DFT results

Formula & Space group & Case & Method & Remark & Electron affinity [eV] \\
\hline
BiS2Sb3Te4 & Pm & 2D sheet, 1 layer & r²SCAN+D3(BJ) & doubtful & 4.22 \\
PtSSe3Zr & Cm & 2D sheet, 1 layer & LDA & doubtful & 4.95 \\
(001) CuInS3Sr surface & P21/m & 8.1 Å film & HSE06 & - & 4.04 \\
SrS3 & P-421m & (100) surface, 16.6 Å film & HSE06 & - & 3.47 \\